| crystal | symmetry | system | method | remark | result |
|---|---|---|---|---|---|
| TiRh5 | #65 | - | BLYP | - | density of states within about 0.2 eV of the Fermi level 1.091 states/eV per atom |
| rock-salt zinc oxide | - | iron-for-zinc substitution, 1 in 16 | r²SCAN | - | lattice constant a 4.277 Å; change in volume per atom 0.664 % |
| W5Mo | #12 | (100) facet, 4.7 Å film | GGA-PBEsol | doubtful: this method may have relaxed the cell to another structure than the given one | density of states within about 0.2 eV of the Fermi level 1.896 states/eV per atom |
| Ba6In2O | #14 | neutral nitrogen in an interstitial position, 36-atom cell, from the pure elements | LDA | doubtful: it includes the strain energy of another functional's geometry | formation energy -2.7 eV |
| Ti2Ir2CoCuAl2 | #115 | - | r²SCAN+rVV10 | - | density of states within about 0.4 eV of the Fermi level 0.470 states/eV per atom; spin polarisation near the Fermi level 33.41 %; largest spin moment on one atom 1.455 μB |
| Mg4PdAl | #97 | - | GGA-PBEsol | - | volume 19 Å³ per atom |
| WPd3 | - | (100)-oriented film, about 9 Å thick ({0001} on the underlying hexagonal axes) | GGA-PBEsol | - | density of states within about 0.2 eV of the Fermi level 0.834 states/eV per atom |
| Pd5Ag4Zn | #123 | neutral silver vacancy (site 2 of 2), 40-atom cell, from the pure elements | SevenNet-l3i5 (machine-learned potential) | - | formation energy 1.4 eV |
| IrCo4 | #139 | (101) facet, 7.6 Å film | GGA-PBEsol | - | surface energy 2.8 J/m² |
| ordered InP0.5As0.5 | #31 | (100) facet, 4.2 Å film | LDA | - | ionization energy 5.4 eV |
| MnAlSi | #129 | (001) facet, 17.1 Å film | HSE | doubtful: it includes the strain energy of another functional's geometry | surface energy 1.3 J/m² |
| ZrTi2AgN | #123 | hafnium-for-zirconium substitution, 25% Hf | r²SCAN | - | lattice constant a 4.153 Å; lattice constant c 4.433 Å; mean distance from the doped site to its 2 nearest neighbours 2.193 Å; change in volume per atom -0.386 % |
| Ti2Co | #227 | bismuth-for-titanium substitution (6-fold site), 1 in 16 | LDA | - | density of states within about 0.4 eV of the Fermi level 1.172 states/eV per atom |
| Sc4InBiN2 | #187 | (11-20) facet, 6.6 Å film | r²SCAN+SOC | doubtful: it includes the strain energy of another functional's geometry | surface energy 1.2 J/m² |
| AgSnSb | #216 | (110) facet, 4.8 Å film | r²SCAN | - | surface energy 0.4 J/m² |
| TiTaWRu | P4mm | (110) surface, 4.4 Å film | HSE | - | density of states within about 0.2 eV of the Fermi level 0.903 states/eV per atom |
| RuCo4Ni | #38 | (110) facet, 4.3 Å film | GGA-PBEsol | - | surface energy 3.0 J/m² |
| CsK2OsO4 | I-4m2 | - | MACE-MPA-0 (machine-learned potential) | - | volume 21 Å³ per atom |
| Zr2Co2Sn | Cmmm | - | r²SCAN | - | volume 17 Å³ per atom |
| MoAl | #227 | (110) facet, 6.5 Å film | LDA | - | work function 4.9 eV |
| AgInP2Se6 | #163 | - | GW (G₀W₀@r²SCAN) | - | computed smallest direct gap 1.751 eV |
| pentatungsten trisilicide (W5Si3) | #15 | rhenium-for-tungsten substitution (6-fold site), 1 in 20 | r²SCAN | - | lattice constant a 10.80 Å; lattice constant b 9.608 Å; lattice constant c 4.939 Å; mean distance from the doped site to its 6 nearest neighbours 2.533 Å; change in volume per atom -0.272 % |
| MgPdAu6 | #139 | (100) facet, 6.0 Å film | HSE | - | computed band gap 0.0 eV |
| NiO2F | C2221 | neutral O interstitial, 32-atom cell, from the pure elements | r²SCAN | doubtful: the cells may be in different spin or electronic states, so their differences needn't come from the stated change | formation energy -0.9 eV |